Crystal & Space group & System & Functional & Result \\
\hline
F1 O4 Sr3 V1 & #140 & - & DFT (r2SCAN) & net spin moment 0.2 μ_B/atom \\
Co1 Cu1 Sb6 & #31 & +4.5% [010] uniaxial strain & PBE+D3(BJ) & a 3.992 Å; unit cell dimension b 8.605 Å; c-axis length 10.52 Å; ρ 7.841 g/cm3; average nearest-neighbor distance ⟨dNN⟩ 2.650 Å; shortest Co–neighbor distance in the first coordination shell 2.589 Å \\